Simulation summary

NbVS5 (P21/m) by rVV10 -> K0 44 GPa
ordered GaP0.2Sb0.8 (Imm2, no. 44) by PET-MAD-S 1.6 (machine-learned potential) (remark: without LO-TO splitting) -> highest Γ-point phonon frequency 336 cm^-1
SnGeSeTe (R3m), (010) surface, 6.3 Å film by DFT-LDA (remark: doubtful: it includes the strain energy of another functional's geometry) -> surface energy per unit area 0.51 J/m²
magnesium nickel silicide (MgNiSi) (P4/nmm, no. 129), (1 0 0) surface, slab thickness = 7.7 Å by PET-OMat-S (machine-learned potential) -> surface energy per unit area 1.16 J/m²